Computed values

[fully quasi-harmonic phonons in HSE06 (with r2SCAN's k-mesh correction)] osbornite (TiN): mean linear thermal expansion at 300 K in the full quasi-harmonic approximation by HSE06 = 7.1 10⁻⁶/K; vs measured: linear thermal expansion coefficient = 9.3 10⁻⁶/K (cubic)
[fully quasi-harmonic phonons in HSE06 (with r2SCAN's k-mesh correction)] SrGa₂S₄ (Cccm, no. 66): mean linear thermal expansion at 300 K in the full quasi-harmonic approximation by HSE06 = 16.5 10⁻⁶/K
[HSE] orthorhombic GdScO₃: mean linear thermal expansion at 300 K in the full quasi-harmonic approximation by HSE06 = 8.0 10⁻⁶/K, share of the positive part of the expansion at 300 K that modes with a negative Grüneisen parameter cancel, by HSE06 = 0.00 %; vs measured: linear thermal expansion coefficient = 10.9 10⁻⁶/K (orthorhombic perovskite, single crystal)
[fully quasi-harmonic phonons in HSE06 (with r2SCAN's k-mesh correction)] Y6WO12 (R-3): mean linear thermal expansion at 300 K in the full quasi-harmonic approximation by HSE06 = 9.2 10⁻⁶/K
[fully quasi-harmonic phonons in HSE06 (with r2SCAN's k-mesh correction)] cubic Laves phase SrPd₂ (Fd3̄m, no. 227): mean linear thermal expansion at 300 K in the full quasi-harmonic approximation by HSE06 = 16.9 10⁻⁶/K
[fully quasi-harmonic phonons in HSE06 (with r2SCAN's k-mesh correction)] HfTe₄ (P4/mcc, no. 124): mean linear thermal expansion at 300 K in the full quasi-harmonic approximation by HSE06 = 12.3 10⁻⁶/K
[fully quasi-harmonic phonons in HSE06 (with r2SCAN's k-mesh correction)] cristobalite-type BAsO₄ (I4̄, no. 82): mean linear thermal expansion at 300 K in the full quasi-harmonic approximation by HSE06 = 4.9 10⁻⁶/K
[fully quasi-harmonic phonons in HSE06 (with r2SCAN's k-mesh correction)] ordered Mg₀.₅Zn₀.₅O (P3m1, no. 156): mean linear thermal expansion at 300 K in the full quasi-harmonic approximation by HSE06 = 4.9 10⁻⁶/K